Simulation summary

[LAK on r²SCAN geometries] low-density amorphous InGaZnO4 (4.75 g/cm³), Ga atom (bonded to 4 O; 3.48 Å from the defect) at an O vacancy (charge +2; the missing O was bonded to 2 In and 1 Ga; nearest metals Ga at 1.7 Å, In at 2.5 Å, In at 2.7 Å, Zn at 3.1 Å and In at 3.4 Å) (remark: such values missed their lab check; a learned potential made the glass): ⁷¹Ga quadrupolar coupling constant C_Q = 19.8 MHz